DFT results

crystal & space group & system & functional & remark & result \\
\hline
low quartz (SiO2) & - & fluorine–magnesium complex (F_i–Mg_Si), charge -2, spin 1/2, about C1 symmetry, nucleus: O with 2 Si at 1.59 to 1.69 Å, 2.34 Å from the atom with the most spin & PBEsol on HSE06 geometries & - & ¹⁷O isotropic hyperfine coupling constant -8.09 MHz; oxygen-17 anisotropic hyperfine constant b, defined by A∥ = a + 2b -14.8 MHz; nuclear quadrupole coupling constant of ¹⁷O -4.12 MHz; site spin magnetisation (Voronoi-cell integration) 0.086 electrons \\
monoclinic HfO2 & P21/c & B on Hf's site, charge 0, spin 1/2, about C1 symmetry, nucleus: O with 3 Hf at 2.08 to 2.19 Å and 1 O at 2.19 Å, 2.19 Å from the atom with the most spin & r2SCAN on HSE06 geometries & in a test radical the isotropic part was over 25% off the all-electron value & ¹⁷O isotropic hyperfine coupling constant -68.5 MHz; oxygen-17 anisotropic hyperfine constant b, defined by A∥ = a + 2b -50.4 MHz \\